Q: What does GGA-PBEsol give for the tungsten titanium vanadium carbide WTi₂VC₄ (space group R3m, rhombohedral)?
A: The DOS near EF (about ±0.2 eV) is 0.416 states/eV per atom, the Voigt–Reuss–Hill shear modulus is 210.9 GPa, the aggregate Young's modulus Y (VRH) is 515.8 GPa, the C11 is 588.0 GPa, the C12 is 152.5 GPa and the C13 is 191.7 GPa.